{"formula": "Al/Rh-terminated RhAl(110) with adsorbed AlClI3", "xc": "rev-vdW-DF2", "remark": "some starts fell apart, so it may be short-lived", "closest I(ads)–Rh(surf) contact [Å]": 2.78, "closest I(ads)–Al(surf) contact [Å]": 3.15, "intramolecular Al–Cl bond length of the adsorbed species [Å]": 2.11, "largest Al-I bond length inside the adsorbate [Å]": 2.69}
{"formula": "TiI4 adsorbed on the clean Rh(111) surface", "case": "non-dissociative adsorption, θ = 1.01 nm⁻²", "xc": "r2SCAN+rVV10", "remark": "partly dissociated, with a bond stretched by over 18%; at best metastable, as a reacted form is lower in r2SCAN+rVV10", "shortest bond length between an I atom of the adsorbate and an Rh atom of the surface [Å]": 2.63, "shortest bond length between an Ti atom of the adsorbate and an Rh atom of the surface [Å]": 2.18, "largest Δr(I–Ti) upon adsorption [Å]": 0.664}